Computed values

Within DFT (LDA), the (11-20) surface of SrCuGe [P63/mmc] (8.3 Å film) (remark: doubtful: it includes the strain energy of another functional's geometry) is found to have an E<sub>surf</sub> of 1.2 J/m2.

A (100)-oriented surface of CdTe<sub>3</sub>Zn<sub>2</sub> [Cmc2<sub>1</sub>] (thickness t = 13.1 Å) was studied in HSEsol, where its conduction band minimum below the vacuum level equals 3.5 eV.

Mg3Cd2Zn3O8 [P3m1] was studied in DFT (r2SCAN), where its cell parameter a equals 3.313 angstrom and its unit-cell edge length c equals 21.62 angstrom.

Within hybrid DFT (HSE06), a (100)-oriented surface of GdOs<sub>2</sub>Si<sub>2</sub> [I4/mmm] (thickness t = 4.1 Å) is found to have a calculated electronic band gap of 0.0 eV.